Computed values

isolated slab with 6 metal-atom layers built from bulk ferroelectric Pca21 ZrO2 in the (100) orientation, polar axis ∥ c, double-sided H2O adsorption at 3 per 26 Å² per face | HSE06 on r2SCAN+rVV10 geometries (remark: not checked against measurements; some molecules are loosely bound and turn easily; sensitive to the arrangement of H) | absolute vacuum-level difference between the two surfaces 0.04 eV | IP − IP_bare (each from the bulk valence band edge and averaged over both faces) -1.21 eV
InGaZnO4 (amorphous, low density, 5.53 g/cm³), Zn atom (bonded to 3 O; to 4 O without the defect; 1.92 Å from the defect) at an O vacancy (charge 0; the missing O was bonded to 2 Ga and 2 Zn; nearest metals Ga at 1.2 Å, Zn at 1.8 Å, Zn at 1.9 Å, Ga at 2.6 Å and Ga at 2.9 Å) | r²SCAN (remark: not checked against measurements; a learned potential made the glass; with the core hole its sign may differ) | initial-state Zn 1s core-level shift (CLS) from the mean Zn binding energy in the defect-free film 1.07 eV | initial-state Zn 1s core-level binding energy shift relative to the same atom in the defect-free structure 0.83 eV
β-Si3N4(0001) surface with 6.0 NH2/nm² and 6.0 NH/nm², reaction N-H* + N-SiH(NMe2)2* → (N)2SiH(NMe2)* + HNMe2 (later ligand exchange; following N-H* + SiH(NMe2)3 → N-SiH(NMe2)2* + HNMe2; the grafted Si is bonded to one NH of the surface), slab model with a 1.50 nm² lateral cell | RPBE//r2SCAN+rVV10 (remark: r2SCAN+rVV10 missed its lab check on barriers; a lower path may exist; may be largely strain) | activation energy 2.26 eV | reverse barrier height with respect to an intermediate 1.45 eV | overall reaction barrier, maximum energy rise from any state to a subsequent state, including product desorption 2.31 eV
methylated amorphous SiO2 (a model of SiOCH), with 2.8 Si-CH3 and 1.4 OH per nm², reaction O-[C3H9Si]* + SiH2(NEt2)2 → O-SiH2(NEt2)* + [C3H9Si]NEt2 (SiH2(NEt2)2 = bis(diethylamino)silane) at a full inhibitor layer of (dimethylamino)trimethylsilane (bound by SiMe3(NMe2) + H* → SiC3H9* + C2H7N; 0.7 per nm²), 1.45 nm² cell, gas at 10 Pa | transition-state theory on optB88-vdW//r2SCAN+rVV10 (remark: not checked against measurements; an unconfirmed saddle; one patch of a glass that a learned potential made; the slab may have a lower form; with estimated vibrations) | log10 k_fwd (k_fwd in s⁻¹, adsorbed reactant) at 250 °C -7.2
zinc oxide, O-site As, q = -1 | GGA-PBEsol | distance between As and its 3 nearest Zn neighbours 2.27 Å | spring constant along the As–Zn axis for each of the 3 nearest Zn atoms 9.7 eV/Å² | d(As–Zn) for the 4th nearest Zn atom 2.29 Å | k_stretch(As–Zn) for the 4th nearest Zn 8.7 eV/Å²
copper (Fm-3m, cubic), free-standing [100] NW (diameter 0.92 nm), 21 atoms/cell, 300 K, I ∥ wire axis | PBEsol on rescaled r2SCAN geometries (remark: not checked against measurements) | ballistic conductance 10.4 G₀ | G_ballistic/A 1.21 ×10¹⁵ S/m² | Sharvin conductance per unit area relative to the bulk value 1.08 | conductivity relative to bulk at the same constant relaxation time 0.891
the gas-phase dissociative electron attachment e⁻ + W(NH2)2 → W(NH2)⁻ + NH2 | ωB97M-V//ωB97X-D3(BJ) (remark: not checked against measurements; a ground state's spin is unsure) | minimum energy thermochemically required for the reaction at 0 K 3.32 eV
2-atom Rh cluster adsorbed on H-passivated Si(100)-2×1, one H bonded to every dimer atom, lowest-energy motif found, surface reactions not excluded | r2SCAN+rVV10 (remark: an atom lies within the surface; it reacts with the surface, and a lower structure may well be missing) | shortest Rh-Rh distance in the cluster 3.18 Å | d_min to surface Si 2.24 Å | Σq_Bader over the cluster atoms -1.67 e | Σm_Hirshfeld over the cluster atoms (spin only) 0.0 Bohr magnetons | adhesion energy of the cluster to the support, without cluster relaxation energy (positive = attractive) 9.05 eV
orthorhombic Hf0.5Zr0.5O2 sandwiched between two TiN(111) electrodes with 5.6 extra O/nm², O atom (bonded to 3 Ti at 2.19 to 2.21 Å and 2 Zr at 2.32 to 2.39 Å; 3.0 Å from the defect's centre; 1.4 Å outside the electrode's outer plane that the polarization points away from) at C on O's site (1.4 Å outside the electrode's outer plane that the polarization points away from) in a stack | LAK ΔSCF on r2SCAN geometries (remark: atoms' shifts narrowly missed their lab check; one small model of the interface; the oxide has a head-to-head domain wall; the shift's zero is unsure by a few tenths of an eV) | core-level O 1s binding-energy shift (relative to the mean line 3 to 5.5 Å from the metal in the orthorhombic Hf0.5Zr0.5O2 without the defect) -0.47 eV
bare Ru(0001) slab, reaction Ta(NtBu)(NMe2)3 → Ta(NMe2)3* + NtBu* (Ta(NtBu)(NMe2)3 = (tert-butylimido)tris(dimethylamido)tantalum), 1.01 nm² of surface per supercell | r2SCAN+rVV10 (remark: this method missed its lab check on barriers; crowded by its periodic images) | surface reaction barrier starting from the adsorbed state 0.80 eV | saddle-point energy relative to the isolated reactants -3.22 eV
disilicon dinitride oxide (Cmc2_1, orthorhombic), N monovacancy, charge 0, spin 1/2, about C1 symmetry, nucleus: O with 2 Si at 1.62 to 1.63 Å, 1.62 Å from the atom with the most spin | r2SCAN on HSE06 geometries (remark: a lower, rearranged state exists; the state is in doubt; in a test radical the isotropic part was over 25% off the all-electron value) | isotropic hyperfine parameter a for ¹⁷O -49.2 MHz | uniaxial hyperfine constant b of the oxygen-17 nucleus (A∥ = a + 2b) -10.4 MHz
H interstitial near the o-Hf0.5Zr0.5O2(100)/a-SiO2 interface, 2.8 Å into the amorphous SiO2 from interface 2, bonded to 1 O at charge +1, bonded to 1 Si + 1 Zr at charge -1, Fermi level at the VBM of orthorhombic Hf0.5Zr0.5O2, against H2 molecules | HISS (remark: one site in one model; its depth differs with its charge; not checked against measurements) | ΔE_f, charge state +1 -3.44 eV | ΔE_f, charge state -1 5.28 eV
yttrium nickel borocarbide (I4/mmm, tetragonal), at the r2SCAN equilibrium geometry | r2SCAN + Boltzmann transport with a constant mean free path (remark: not checked against measurements) | orbital contribution to the transverse MR ratio (3-axis avg., B·λ = 100 T·nm) 1.4 % | orbital contribution to the transverse MR ratio (3-axis avg., B·λ = 1000 T·nm) 31 % | orbital Δρ/ρ (B ∥ I, three-axis average, Bℓ = 100 T nm) 0.58 % | orbital Δρ/ρ (B ∥ I, three-axis average, Bℓ = 1000 T nm) 15 %
the aqueous cleavage of the Si-O bond of Si(NHSiH3)(OSiH3)(OH)-OSiH3 (a cluster model of silicon oxynitride) by HF, 3 further explicit waters, etchant at 1 mol/L, an alternative to the lowest path found, associative path | ωB97M-V/C-PCM//B3LYP-D4 (remark: this method missed its lab check; a structure keeps a stray imaginary mode) | activation free energy at 25 °C (largest rise from the reactants or any earlier minimum) 62.4 kJ mol⁻¹
zinc blende Ge0.5Si0.5, Ge-site Ru | r2SCAN with HSE06 band edges (remark: less sure for a partly filled d or f shell) | acceptor ionization energy (0/1−) 0.95 eV | (0/1−) CTL below the CBM 0.14 eV
Al dopant on the Zr site at the 180° (010) domain wall in orthorhombic Pca2_1 ZrO2, opposite tetragonal-mode signs in the two domains, no polar-layer offset (locally Pbca), q = -1, defect at nonpolar parent coordinates (0, 0, 0), 54 Å² of DW per defect, DW motion with O crossing the cation plane | HSE06 on r2SCAN+rVV10 geometries (remark: not checked against measurements; uncorrected for its images' field, which can attract the wall) | energy barrier for the domain wall to step through the defect in the easier direction 0.586 eV | domain-wall step barrier through the defect, harder direction 0.844 eV | overall activation energy for the domain wall to cross the defect, easier direction 1.018 eV | largest overall uphill energy for the domain wall to get past the defect, harder of the two directions 1.048 eV
gas-phase dissociative electron attachment e⁻ + MoO2Cl(OMe) → MoO2Cl⁻ + OCH3 | r2SCAN-D4//ωB97X-D3(BJ) (remark: not checked against measurements; a ground state's spin is unsure) | minimum energy thermochemically required for the reaction at 0 K 1.85 eV
β-Ga2O3 (C2/m), Si on Ga's site, tetrahedral Ga site, charge +1, no free-carrier scattering, 1e20 defects/cm³ | HSE06 (partly with r2SCAN force constants) + T-matrix and Boltzmann transport (remark: the same calculation in r2SCAN missed its lab check on dopants that give free carriers; the defect's scattering is probably a little low) | avg. phonon-defect scattering rate (ΔIFC only, f = 1.5 THz) 2.1 ns⁻¹ | avg. phonon-defect scattering rate (ΔIFC only, f = 2 THz) 20 ns⁻¹ | avg. phonon-defect scattering rate (ΔIFC only, f = 3 THz) 57 ns⁻¹ | avg. phonon-defect scattering rate (ΔIFC only, f = 4 THz) 60 ns⁻¹ | avg. phonon-defect scattering rate (ΔIFC only, f = 6 THz) 45 ns⁻¹
Pt(111)/m-HfO2(010)/Pt(111) stack with an interstitial H, N = 9.4×10¹³ cm⁻², inside the electrode at 3.8 Å from interface 1 | r²SCAN (remark: one site in one model; only metastable here; not checked against measurements) | formation energy at the Fermi energy of the electrode, using the H2 molecule as the chemical potential reference 0.38 eV
Cu2O(100) with 5.6 bridging OH/nm² (model of native copper oxide), reaction C4H10O3P* + H2O → BuPO3H2 + OH* at a full inhibitor layer of butylphosphonic acid (bound by BuPO3H2 + OH* → PC4H10O3* + H2O; 5.6 per nm²), 1.43 nm² of surface per supercell | HSE06-D3(BJ)//r2SCAN+rVV10 (remark: r2SCAN+rVV10 missed its lab check on layers' densities and losses; a higher saddle may lie on the way) | surface reaction barrier starting from the adsorbed state 1.39 eV | saddle-point energy relative to the isolated reactants 1.26 eV
an isolated pair of neutral S and In atoms, lowest electronic state found, relative to the separate atoms | scalar-relativistic CCSD(T) (remark: not checked against measurements) | interatomic potential energy U(r) at r = 1.3 Å 32.78 eV | interatomic potential energy U(r) at r = 1.4 Å 20.79 eV | interatomic potential energy U(r) at r = 1.5 Å 12.48 eV | interatomic potential energy U(r) at r = 1.6 Å 6.759 eV | interatomic potential energy U(r) at r = 1.8 Å 0.331 eV | interatomic potential energy U(r) at r = 2 Å -2.254 eV
gaseous PbH2⁻, doublet, anion of: lead dihydride | ωB97X-D3(BJ) | zero-point energy 0.225 eV
gaseous Si(SiH3)Cl3⁺, doublet, cation of: trichloro(silyl)silane | ωB97X-D3(BJ) | net atomic charge on the central Si from Hirshfeld population analysis 0.39 e | Hirshfeld partial charge on the silyl ligand 0.43 e | Hirshfeld charge on each Cl atom 0.06 e | Hirshfeld spin population on the central Si atom 0.26 | sum of Hirshfeld atomic spin populations over the silyl ligand 0.45 | unpaired spin population on each chlorine from Hirshfeld analysis 0.10
substitutional O at the Ni site 0.5 Å below the Ni/Si-terminated NiSi(111) surface, cell edges b₀ < a₀ < c₀, O sits off the site in the optimized structure | rev-vdW-DF2 (remark: this method missed its lab check on pure metals) | substitution energy with O referenced to gas-phase H2O minus H2 and Ni to ferromagnetic bulk Ni 0.06 eV
monoclinic hafnium oxide (P2_1/c, monoclinic), interstitial Co diffusion, path: the lowest for long-range travel within one plane, charge 0 | HSE06 (remark: a rival form or path lies close; not checked against measurements) | migration volume (positive if pressure raises the barrier) 7.8 Å³
clean TiN(100), tetrakis(dimethylamido)hafnium adsorbed on a full inhibitor layer of 3-hexyne (bound by hexyne → C6H9* + ½ H2; 2.8 per nm²), less one molecule per cell,, 1.78 nm² of surface per supercell | transition-state theory on rev-vdW-DF2//r2SCAN+rVV10 (remark: not checked against measurements; its electronic state is in doubt; with estimated vibrations) | Arrhenius activation energy E_a,des for desorption of the intact molecule, T = 250 °C 0.76 eV | decadic logarithm of the molecular desorption rate constant in s⁻¹ at 150 °C 10.0 | decadic logarithm of the molecular desorption rate constant in s⁻¹ at 250 °C 11.8 | decadic logarithm of the molecular desorption rate constant in s⁻¹ at 350 °C 12.9
isolated slab with 6 metal-atom layers built from bulk ferroelectric Pca21 Hf0.5Zr0.5O2 in the (100) orientation, polar axis c, Hf and Zr in alternate planes, 1×2 cell, bare, doped with 1 La for Hf and 1 interstitial H per 51 Å² cell, dopants in the outermost cation layer at the face with the lower vacuum level before doping | one-shot HSE06 on r2SCAN+rVV10 orbitals and geometries (remark: not checked against measurements; the doped film is only metastable; the k-mesh can miss a band edge) | ionisation energy (face with the higher vacuum level before doping) 8.36 eV | ionisation energy (face with the lower vacuum level before doping) 7.16 eV | electron affinity (face with the higher vacuum level before doping) 2.99 eV | electron affinity (face with the lower vacuum level before doping) 1.79 eV | calculated electronic band gap (counting any surface states) 5.4 eV
V2GaC (P6_3/mmc, hexagonal), at the r2SCAN equilibrium geometry | PBEsol + Boltzmann transport with a constant mean free path (remark: the same calculation in r2SCAN missed its lab check) | single-band carrier concentration at 295 K from the absolute value of the mean R_H 4.95 ×10²² cm⁻³ | μ_H/λ at 295 K (mean free path λ in nm) 1.07 cm2/V·s
H2O* → OH* + H* on Rh(111) precovered with 9.9 CO/nm², slab area 1.01 × 10⁻¹⁴ cm² per cell | harmonic transition-state theory on RPBE//rev-vdW-DF2 | log10 k_fwd (s⁻¹) at 200 °C -1.6 | log10 k_fwd (s⁻¹) at 300 °C 1.0 | log10 k_fwd (s⁻¹) at 400 °C 2.8 | lg(k_rev/s⁻¹) at 300 °C, site-normalised, unit coverages 7.3 | log10(s_r) at 300 °C, with s_r the reactive sticking coefficient without blocking by the layer -16.0
Ag3Sb (Pmmn, orthorhombic), r²SCAN geometry, a < c < b setting | r2SCAN + spin-orbit coupling | ballistic conductance per unit area across the (001) plane 0.201 ×10¹⁵ S/m² | ballistic conductance per unit area across the (100) plane 0.262 ×10¹⁵ S/m² | ballistic conductance per unit area across the (010) plane 0.216 ×10¹⁵ S/m² | ballistic conductance per unit area across the (110) plane 0.253 ×10¹⁵ S/m² | ballistic conductance per unit area across the (101) plane 0.247 ×10¹⁵ S/m² | ballistic conductance per unit area across the (011) plane 0.215 ×10¹⁵ S/m²
CH3C(a) → CH2C(a) + H(a) on the Mo(321) facet | rev-vdW-DF2 (remark: this method missed its lab check) | activation energy from the adsorbed reactant 0.27 eV
the reaction SiN* → N* + Si* on Al-terminated RuAl(100) | optB88-vdW//rev-vdW-DF2 (remark: the same calculation in rev-vdW-DF2 missed its lab check) | activation energy from the adsorbed reactant 1.31 eV